non-polar orthorhombic (Pbcn) Hf0.5Zr0.5O2 with Ce on 3.12% of the cation sites, stress-free, one quasi-random Zr16Hf15CeO64 cell by HSE06 on r²SCAN+rVV10 geometries (remark: not checked against measurements) -> computed energy band gap (counting any defect levels) 4.25 eV
amorphous Al2O3 with 7.2 OH per nm², In atom (bonded to 3 Cl, and to 3 O of the surface) of intact adsorbed InCl3, coverage 0.90 per nm² by r²SCAN on r²SCAN+rVV10 geometries (remark: one small patch, and a learned potential made the glass; the surface is metastable, as it has a lower form; a bond of the surface opens) -> ground-state q_Bader(In) 1.82 e, QTAIM charge of In in the presence of the core hole, including the hole's charge 2.19 e, increase in the adsorbate's Bader electron population with the core hole (an overestimate of the charge transfer) 0.26
rutile TiO2 with 1 Ti replaced by Al and 1 by V in a supercell of 16 formula units, lowest arrangement found, stress-free, space group Cm by GGA-PBEsol (remark: not checked against measurements) -> softest optical mode frequency at Γ (48 atoms per cell, LO-TO splitting not included) 52 cm⁻¹, max. optical phonon freq. at Γ (48-atom cell, no NAC) 836 cm⁻¹
gaseous PBr3, name: phosphorus tribromide by binary-encounter-Bethe (BEB) theory on Hartree-Fock orbitals with an ωB97M-V threshold (remark: not checked against measurements) -> maximum total electron-impact ionization cross section 14.7 Å², electron energy E_max at peak ionization cross section 62 eV